{"formula": "Ba1 Fe1 O1 S1", "sg": "No. 11", "xc": "rev-vdW-DF2", "remark": "doubtful: it includes the strain energy of another functional's geometry", "energy of formation [eV/atom]": -1.73}
{"formula": "La-Pd-Zn-Al compound LaPdZn2Al", "sg": "No. 44", "xc": "HSE", "remark": "doubtful: it includes the strain energy of another functional's geometry", "energy of formation [eV/atom]": -0.62}
{"formula": "Au-In compound AuIn2", "sg": "No. 140", "expt.": "AuIn2 (Fm-3m): formation enthalpy = -18 kcal/mol (298.15 K)", "xc": "r²SCAN", "energy of formation [eV/atom]": -0.19}
{"formula": "La2NiSi3 (lanthanum nickel silicide)", "sg": "No. 25", "xc": "LDA", "energy of formation [eV/atom]": -0.83}